Simulation summary

At the DFT-PBE level, orthorhombic zinc germanium dinitride (-1.5% uniaxial strain along [010]) shows a longest Zn–X distance (X = first-shell neighbor) of 2.063 angstrom and a mean transverse normal strain of 0.369 %.

According to DFT-PBE, rhombohedral ordered AlP₀.₆As₀.₄ in R3m, no. 160 (+1% uniaxial strain along [0001]) (remark: without LO-TO splitting) has an ω_max(Γ) of 441 cm⁻¹.

According to MACE-MPA-0 (machine-learned potential), rhombohedral LiIn in R3̄m, no. 166 has a relative energy vs. the Fd3̄m polymorph of 75.38 meV atom⁻¹.

At the HSE06@PBE level, monoclinic W₃MoS₄Se₄ in Pm, no. 6 (+1.5% uniaxial strain along [010], other dimensions held) shows a calculated min. direct gap of 1.719 eV.